First-principles data

formula	space group	case	theory	remark	result
InGaAlSb3	Imm2	(001) surface	r2SCAN+rVV10	-	surface formation energy 0.8 J m⁻²
monoclinic W₃Ca₂O₈	Cm, no. 8	-	r2SCAN+U	-	theoretical energy gap 1.8 eV
cubic BeHg₃Te₄(100)	P4̄3m, no. 215	-	r2SCAN+rVV10	about 0.3 eV more on a face of like energy	electron affinity χ from a semilocal functional 4.45 eV; semilocal IP 4.95 eV
rhombohedral HfMgBi₂O₆	R3, no. 146	-	r²SCAN	-	ΔH_f -2.3 eV per atom
tetragonal tungsten bronze Ta₅Ba₃O₁₅	-	-	r²SCAN	with most of the surface rearranged	equilibrium crystal shape (ECS) elongation 1; equilibrium crystal shape (ECS) flatness 1.2; average surface energy of the equilibrium crystal shape 1.144 J m⁻²; 5 nm particle formation energy -3.135 eV per atom; particle sphericity from the Wulff construction 0.91
orthorhombic Nd₂SiS	Cmcm, no. 63	-	r2SCAN+rVV10	-	volumetric mass density 6.05 g/cc; formation energy ΔE_cp relative to the most competing phases 41 meV per atom; total DOS at the Fermi energy 0.47 per eV per atom
Zr3Al	Pm-3m	(111) surface	r²SCAN	-	r2SCAN-calculated energy of nondissociative adsorption of H₂O -0.85 eV
tetragonal SrLi₂GeS₄(110)	I4̄2m, no. 121	-	r²SCAN	-	surface formation energy 0.6 J m⁻²